| crystal | space group | system | method | remark | result |
|---|---|---|---|---|---|
| C dangling bond (backed by three Si, a C adatom over a second-layer C) with added NH2 near the interface of SiO2 on the polar faces of 4H-SiC | - | 0.4 Å from interface 1 on the amorphous SiO2 side, Si-face (0001) 4H-SiC/SiO2 interface | r2SCAN meta-GGA | one site in one model; the site was built around H, so may be tight; a lower structure may be missing; the passivant also bonds to other atoms; the defect moves or rebonds away from this site; not checked against measurements | NH2-radical binding energy (bound if >0), q = +1 before and after binding 3.04 eV; binding energy (positive if bound) relative to a free NH2 radical (Fermi level at the VBM of 4H-SiC) 3.62 eV; binding energy (positive if bound) relative to a free NH2 radical (Fermi level at mid-gap of 4H-SiC) 3.04 eV |
| Ru(0001) with no preadsorbed species | - | band of the antisymmetric C-H stretch of CH3 bonded to N (2 modes per cell) at the reacting site after the step NMe2* → MeN=CH2* + H* (earlier: NMe2 is adsorbed alone), computational cell 1.0 nm² in area | GGA-PBEsol | not checked against measurements; the product may have lower forms | integrated IR absorption intensity per cell, polarised along the surface normal 18 km/mol |
| Al vacancy near the SiO2/polar-Al0.25Ga0.75N interfaces | - | 5.9 Å deep in Al0.25Ga0.75N, measured from interface 1 (metal-polar (0001) face of Al0.25Ga0.75N against SiO2), 4 N neighbours | HISS | one site in one model; the defect moves or rebonds away from this site; not converged with the cell's size; an unsure charge correction; a broken-symmetry spin state; the same calculation in HSE06 missed its lab check | +3/0 trap level above the Al0.25Ga0.75N valence band edge 1.16 eV |
| Ge(111):H with one H on every top-layer Ge atom, plus 6.4 adsorbed H per nm² | - | reaction 1/2 H2(g) → H(surface), periodic surface cell, 1.25 nm² in area | rev-vdW-DF2//r2SCAN+rVV10 | r2SCAN+rVV10 missed its lab check on metals; a rebuilt layer, which a real surface needn't reach | mean ΔE_rxn from zero up to this coverage 0.24 eV; mean ΔE_rxn from 4.8 nm⁻² up to this coverage 0.21 eV |
| a-Si3N4 with 4.3 NH2 sites/nm² and 4.3 NH sites/nm² | - | band of the rock of NH2 bonded to Si (mixed with the motion of the slab's own bonds; the higher in wavenumber of 2 such; one mode per cell) at the reacting site before the step N-H* + HfCl4 → N-HfCl3* + HCl, computational cell 1.2 nm² in area | rev-vdW-DF2 | not checked against measurements; one small patch, and a learned potential made the glass | integrated IR absorption intensity per cell, polarised along the surface normal 13 km/mol |
| Ru1 Si1 | #221 | vacancy-mediated Li diffusion, occupying the Ru lattice site, associated with a missing Ru atom | PBEsol on r2SCAN geometries | not checked against measurements; an upper bound; sensitive to the numerical settings; activation energies built on it missed their lab check | migration barrier in all three dimensions 3.82 eV; peak energy of the highest impurity–vacancy exchange step, measured from the most strongly bound impurity–vacancy pair 1.76 eV |
| sinoite (Si2N2O) | - | Cr-for-Si substitution (Cr_Si), charge -2, spin 2, about C1 symmetry, nucleus: Si with 1 O at 1.63 Å and 3 N at 1.64 to 1.74 Å, 3.04 Å from the atom with the most spin | HSE06 hybrid DFT | - | net spin within the atom's Voronoi cell 0.013 electrons; s-projected spin magnetization within the atom's PAW sphere 0.004 electrons; p-orbital spin population in the atom's PAW sphere 0.005 electrons; d-projected spin magnetization within the atom's PAW sphere 0.002 electrons |
| indium zinc oxide (amorphous, 2 In per 1 Zn) | - | In atom (with a share of the trapped electrons; neighbours O at 2.18, 2.18 and 2.21 Å; nearest metal Zn at 2.76 Å; 2.22 Å from the defect) at an O vacancy (charge 0; the missing O was bonded to 1 In and 3 Zn; nearest metals Zn at 1.9 Å, In at 2.2 Å, Zn at 2.3 Å, Zn at 2.3 Å and In at 3.3 Å) | LAK on r2SCAN geometries | such values missed their lab check, which had only other elements; a learned potential made the glass; includes a lasting rearrangement of the glass | ¹¹⁵In NMR quadrupolar coupling parameter C_Q -256 MHz; electric-field-gradient (EFG) asymmetry η 0.68 |